According to DFT (r2SCAN), an O vacancy with added 2 H near the interface of amorphous Al2O3 on amorphous In3GaZn2O8 (2.6 Å into the amorphous In3GaZn2O8 from interface 1) (remark: one site in one model; the defect moves or rebonds away from this site; a lower structure may be missing; the passivant doesn't stay bonded at the defect; includes a wider rearrangement of the stack; not checked against measurements) has a dissociation energy into 2 separate interstitial H atoms 5.3 Å into amorphous In3GaZn2O8 (positive if bound), Fermi level at the conduction band minimum of amorphous In3GaZn2O8 of -1.50 eV.